At the ωB97M-V/SMD//B3LYP-D4 level, the first intermediate along the pathway for aqueous Si–O cleavage by H3PO4 in SiO2 modeled as the Si(OSiH3)(OH)2-OSiH3 cluster (6 further explicit waters, etchant at 1 mol/L, associative path; at this point: adduct) shows a Si(central)–O(leaving) Wiberg index of 0.64, an IAO charge on the central Si atom of 1.86 e and a partial charge on the leaving oxygen from intrinsic atomic orbital analysis of -1.01 e.
At the rev-vdW-DF2 level, the band of the umbrella of CH3 bonded to Si (2 modes per cell) at the reacting site after the step O-H* + SiMe3(NEt2) → O-SiMe2(NEt2)* + CH4 on OH-terminated α-cristobalite SiO2(101) with 4.9 single Si-OH groups per nm² (1.6 nm² cell) (remark: such values missed their lab check in r2SCAN+rVV10; the product may have lower forms) shows a harmonic freq. (intensity-weighted avg.) of 1246 cm-1.
According to optB88-vdW//rev-vdW-DF2, the step O3* → O2* + O* on hfac-precovered Rh(211) (1.7 hfac/nm²) (1.78 nm² cell, hfac: hexafluoroacetylacetonate) (remark: the same calculation in rev-vdW-DF2 missed its lab check on clean surfaces' barriers; it may split as it lands; the layer has a lower arrangement that the search missed; the search may have missed a lower arrangement of the layer) has an energy barrier for the surface reaction from the adsorbed initial state of 0.00 eV.
At the DFT (r2SCAN) level, an O vacancy (charge +2) in a-InGaZnO (In:Ga:Zn = 1:4:1) (remark: not checked against measurements; a learned potential made the glass; with the core hole its sign may differ; most sites include a lasting rearrangement of the glass) shows an O 1s initial-state core-level shift, 1σ across 34 sites, per-site mean over O within 4 Å of the defect, relative to the same atoms without the defect of 0.14 eV.